Formula, Space group, Case, Method, Defect formation energy [eV]
In2Ga5As5Sb2, Cm, "neutral In vacancy (next to 3 As and 1 Sb), 42-atom cell, from the pure elements", DFT (r2SCAN), 3.10